Calculated properties

formula, space group, case, theory, result
trigonal CoSTe, P3m1, "nanosheet, layer count 4", r²SCAN+rVV10, density of electronic states g(E) within roughly 0.2 eV on either side of the Fermi level 0.475 states/eV per atom
cubic AlCoCuIr, F-43m, -, optPBE-vdW, density of electronic states g(E) within roughly 0.2 eV on either side of the Fermi level 1.088 states/eV per atom; average v_F 2.684 10⁵ m/s; spin polarization P close to the Fermi level -60.49 %; max. atomic spin moment m_s 0.876 μ_B
rhombohedral AgCrTe2, R-3m, -, WC, density of electronic states g(E) within roughly 0.2 eV on either side of the Fermi level 0.157 states/eV per atom; average v_F 3.287 10⁵ m/s; spin polarization P close to the Fermi level 78.18 %; max. atomic spin moment m_s 3.113 μ_B
rhombohedral GaRu3Sc4(10-10), R-3m, 6.5 Å thick layer, HSEsol, density of electronic states g(E) within roughly 0.2 eV on either side of the Fermi level 0.460 states/eV per atom